Simulation summary

Ba$_2$WN$_3$ in P$\bar{1}$ was studied in r2SCAN, where its average Ba vibrational frequency ω$_{av}$ equals 95 1/cm, its average W vibrational frequency ω$_{av}$ equals 180 1/cm and its average N vibrational frequency ω$_{av}$ equals 439 1/cm.

Cs$_2$PtH$_6$ in Fm$\bar{3}$m was studied in r2SCAN, where its average Cs vibrational frequency ω$_{av}$ equals 54 1/cm, its average Pt vibrational frequency ω$_{av}$ equals 89 1/cm and its average H vibrational frequency ω$_{av}$ equals 1110 1/cm.

Within r2SCAN, SrPdF$_5$ in C2/c is found to have an average Sr vibrational frequency ω$_{av}$ of 139 1/cm, an average Pd vibrational frequency ω$_{av}$ of 233 1/cm and an average F vibrational frequency ω$_{av}$ of 267 1/cm.

Within r2SCAN, Sr$_3$BiO$_6$ in R$\bar{3}$ is found to have an average Sr vibrational frequency ω$_{av}$ of 134 1/cm, an average Bi vibrational frequency ω$_{av}$ of 118 1/cm and an average O vibrational frequency ω$_{av}$ of 332 1/cm.

Within r2SCAN, BaGaTaO5 in C2/c is found to have an average Ba vibrational frequency ω$_{av}$ of 112 1/cm, an average Ga vibrational frequency ω$_{av}$ of 250 1/cm, an average Ta vibrational frequency ω$_{av}$ of 179 1/cm and an average O vibrational frequency ω$_{av}$ of 436 1/cm.

Within r2SCAN, copper nitride in Pm$\bar{3}$m is found to have an average Cu vibrational frequency ω$_{av}$ of 156 1/cm and an average N vibrational frequency ω$_{av}$ of 587 1/cm.

Within r2SCAN, CaRhF$_6$ in P312 is found to have an average Ca vibrational frequency ω$_{av}$ of 212 1/cm, an average Rh vibrational frequency ω$_{av}$ of 276 1/cm and an average F vibrational frequency ω$_{av}$ of 286 1/cm.

Within r2SCAN, thallium(I) orthoborate in P6$_3$/m is found to have an average Tl vibrational frequency ω$_{av}$ of 60 1/cm, an average B vibrational frequency ω$_{av}$ of 852 1/cm and an average O vibrational frequency ω$_{av}$ of 407 1/cm.